First-principles data

harmonic transition-state theory on rev-vdW-DF2 gives SiFI₃* → SiFI₂* + I* on the Si-terminated tetragonal MoSi₂(112) surface (remark: this method missed its lab check on barriers) a log10 k_b (s⁻¹ per site, unit coverages) at 300 °C of 8.6 and a log₁₀ of the surface reaction probability per collision from the gas phase at 300 °C of 0.0.
harmonic transition-state theory on RPBE//rev-vdW-DF2 gives CH₃CH(CH₃)NC(CH₃)NC(CH₃)CH₃* dissociation to CH₃CH(CH₃)NC(CH₃)NC(CH₂)CH₃* + H* at the (111) surface of copper a log10 k_b (s⁻¹ per site, unit coverages) at 300 °C of 9.4 and a log₁₀ of the surface reaction probability per collision from the gas phase at 300 °C of -18.6.